Simulation summary

ordered Hf0.25Zr0.75O2 (space group No. 12) / PBE0@PBE / calculated direct gap E_g,dir: 6.399 eV
PBr3 (space group No. 173) / r2SCAN+D3(BJ) / calculated direct gap E_g,dir: 3.420 eV